HfTaSi [Ima2]
functional: SevenNet-l3i5 (machine-learned potential)
remark: without LO-TO splitting
maximum zone-center phonon frequency (no LO-TO splitting): 348 1/cm

In3PSb2 [Imm2, no. 44]
functional: PBEsol
remark: without LO-TO splitting
maximum zone-center phonon frequency (no LO-TO splitting): 304 1/cm

Al4CuTi [P4/nmm, no. 129]
functional: EAM (force field)
remark: doubtful: it relaxed to a cell whose proportions differ from the given one's by over 8%; without LO-TO splitting
maximum zone-center phonon frequency (no LO-TO splitting): 283 1/cm

ReMoS4 [Pm, no. 6]
functional: PBE+D3(BJ)
remark: without LO-TO splitting
maximum zone-center phonon frequency (no LO-TO splitting): 402 1/cm

AgPd2Ti [Pmmn, no. 59]
functional: MACE-MPA-0 (machine-learned potential)
remark: without LO-TO splitting
maximum zone-center phonon frequency (no LO-TO splitting): 216 1/cm

HfTiS4 [Pc]
functional: PET-OMat-S (machine-learned potential)
remark: without LO-TO splitting
maximum zone-center phonon frequency (no LO-TO splitting): 374 1/cm

B2CTe [R3m, no. 160]
functional: rVV10
remark: without LO-TO splitting
maximum zone-center phonon frequency (no LO-TO splitting): 920 1/cm

NiPtFe2 [Pmmm, no. 47]
functional: EAM (force field)
remark: without LO-TO splitting
maximum zone-center phonon frequency (no LO-TO splitting): 280 1/cm

AgKSiO3 [C2/c, no. 15]
functional: MACE-MPA-0 (machine-learned potential)
remark: without LO-TO splitting
maximum zone-center phonon frequency (no LO-TO splitting): 955 1/cm

Mo4W3 [C2/m, no. 12]
functional: EAM (force field)
remark: without LO-TO splitting
maximum zone-center phonon frequency (no LO-TO splitting): 270 1/cm

magnesium germanium nitride (MgGeN2) [P3m1, no. 156]
functional: PBE
remark: without LO-TO splitting
maximum zone-center phonon frequency (no LO-TO splitting): 808 1/cm

PdTiSi2 [P21/m, no. 11]
functional: PET-MAD-S 1.6 (machine-learned potential)
remark: without LO-TO splitting
maximum zone-center phonon frequency (no LO-TO splitting): 432 1/cm

InScYN3 [P3m1, no. 156]
functional: PBE
remark: without LO-TO splitting
maximum zone-center phonon frequency (no LO-TO splitting): 573 1/cm

Al3In2As5 [Imm2, no. 44]
functional: PET-OMAD-S+D3(BJ) (machine-learned potential)
remark: without LO-TO splitting
maximum zone-center phonon frequency (no LO-TO splitting): 361 1/cm

MgSn3O4 [Amm2]
functional: PBEsol+D3
remark: without LO-TO splitting
maximum zone-center phonon frequency (no LO-TO splitting): 561 1/cm

Ti2HfN3 [P-3m1, no. 164]
functional: PET-MAD-S 1.6 (machine-learned potential)
remark: without LO-TO splitting
maximum zone-center phonon frequency (no LO-TO splitting): 557 1/cm